{"formula": "an As vacancy near the interface of pseudomorphic In0.5Al0.5As on In0.5Ga0.5As(001)", "case": "2.2 Å into the In0.5Al0.5As from interface 1, at a site bonded to 2 Al + 2 In", "xc": "HSE06", "remark": "one site in one model; one charge is only metastable; this method missed its lab check; includes rebonding", "ε_vert(+2→+1) − E_VBM(In0.5Ga0.5As) [eV]": 0.12, "Franck-Condon shift in the final state of the +2 → +1 charge transition [eV]": 0.71, "mass-weighted distortion ΔQ (+2/+1) [amu^½ Å]": 8.4}